{"formula": "Co2NiSi6", "sg": "P-3m1, trigonal", "case": "As_Si defect (next to 1 Co and 3 Ni), 16.7% As", "xc": "optB88-vdW", "DOS within ~0.4 eV of EF [states/eV per atom]": 0.281}
{"formula": "FeCoPd2", "sg": "Pmmm, orthorhombic", "xc": "GGA-PBE", "DOS within ~0.4 eV of EF [states/eV per atom]": 0.973, "spin polarization near the Fermi level [%]": -67.46, "highest spin moment of any atom [μ_B]": 3.080}
{"formula": "Al", "sg": "I4/mmm, tetragonal", "xc": "DFT-LDA", "DOS within ~0.4 eV of EF [states/eV per atom]": 0.391}
{"formula": "MoReS2Te2", "sg": "Imm2, orthorhombic", "case": "Sb_S defect (next to 2 Mo and 1 Re), 25% Sb", "xc": "DFT-LDA", "DOS within ~0.4 eV of EF [states/eV per atom]": 0.513}